GeO2 glass, reaction Ge-O + CH3OH → Ge-OCH3 + H-O of one molecule with one Ge-O bond, for one 1.75 Å Ge–O bond chosen for its low-energy transition state, attacked Ge coordinated by 4 O, leaving O by 2 Ge, Ge–O–Ge angle 113° by transition-state theory on r2SCAN+rVV10 (remark: not checked against measurements; a learned potential made the glass; the attacked bond doesn't fully break; no tunnelling or back reaction) -> log10(A/s⁻¹) at 25 °C (ZPE term included in A) 15.0, log10(k/s⁻¹) at 400 °C, with the molecule already next to the bond 9.8, log10 per-bond rate (s⁻¹, equilibrated with 1 bar of gas, 400 °C) 6.9, log10(A/s⁻¹) at 400 °C (ZPE term included in A) 13.9, log10(k/s⁻¹) at 900 °C, with the molecule already next to the bond 11.2, log10 per-bond rate (s⁻¹, equilibrated with 1 bar of gas, 900 °C) 6.3
A-type La2O3, Cr_La, charge 0, spin 3/2, about Cs symmetry, nucleus: La with 7 O at 2.37 to 2.78 Å, 3.9 Å from the atom with the most spin, mean of 2 alike by PBEsol on HSE06 geometries (remark: hardly checked against measurements for such a metal; the isotropic part lacks core polarization) -> isotropic HFCC for lanthanum-139 -1.51 MHz, lanthanum-139 axial hyperfine parameter b (with A∥ = a + 2b) -0.32 MHz
amorphous InGaZnO4, reaction Zn-O + H2 → Zn-H + H-O of one molecule with one Zn-O bond, at one 2.05 Å bond picked for a low transition state, with the attacked Zn bonded to 4 O, and the leaving O to 2 Ga and 2 Zn at angles of 99°, 113° and 126° to the bond by r2SCAN+rVV10 (remark: this method missed its lab check on reaction energies; a learned potential made the glass; other bonds change too; the search is unsure in glasses with a metal; reducing the cations instead may be far more favourable) -> E(product) − E(empty glass) − E(free molecule) 0.54 eV
amorphous SiO2 with 4.1 OH per nm², C atom (in C2H5OSi; bonded to 3 H and C) of the adsorbed product of the step O-H* + (O)2Si(OEt)2* → (O)3Si(OEt)* + EtOH (earlier: Si(OEt)4 binds at O-H and loses OEt as EtOH, then the grafted group loses OEt as EtOH to another O-H), coverage 0.69 per nm² by HSE06 ΔSCF on r2SCAN+rVV10 geometries (remark: not checked against measurements; one small patch, and a learned potential made the glass; the surface is metastable, as it has a lower form; the product may have lower forms) -> ΔBE(C 1s) relative to the C bonded to 3 H and C in gaseous tetraethyl orthosilicate -0.10 eV
wurtzite AlN (P6_3mc, #186), Hf_Al–V_N complex, net spin moment: 2 μB for charge 0, 1 μB for charge -1 by r2SCAN (remark: such barriers missed their lab check, and real ones can be far lower) -> Marcus barrier height for electron trapping at the defect with charge 0 0.09 eV
the aqueous cleavage of the Si-O bond of Si(OSiH3)(OH)2-OH (a cluster model of SiO2) by OH⁻, 3 further explicit waters, etchant at 1 mol/L, associative path by ωB97M-V/SMD//B3LYP-D4 (remark: this method missed its lab check; the change with temperature is unreliable) -> ΔG‡(80 °C, largest rise from reactants or any earlier minimum) 55.0 kJ/mol, log10(k_Eyring/s⁻¹) per bond at 80 °C with 1 mol/L etchant 4.7
the second transition state in the aqueous cleavage of the Ti-O bond of Ti(OH)3-OTi(OH)3 (a cluster model of TiO2) by HF, 4 further explicit waters, etchant at 1 mol/L, a path on which the metal first binds the new group; at this point: Ti-O breaks by ωB97M-V/SMD//B3LYP-D4 -> Ti–O(leaving group) Wiberg bond index 0.06, IAO atomic charge at the Ti centre 1.43 e, IAO-derived partial atomic charge on the O being displaced -0.70 e
(-111)-oriented monoclinic ZrO2 after surface hydroxylation (4.5 × 10¹⁴ OH/cm² in bridging sites), Br atom (in Br3Zr; bonded to Zr, and to Zr of the surface; accepting an H bond from O) of the adsorbed product of the step O-H* + ZrBr4 → O-ZrBr3* + HBr, adsorbate coverage of 0.75 per nm² by PBEsol ΔSCF on r2SCAN+rVV10 geometries (remark: not checked against measurements; the product may have lower forms) -> Br 3d5/2 XPS chemical shift referenced to the Br atom bonded to Zr in the free ZrBr4 molecule -2.45 eV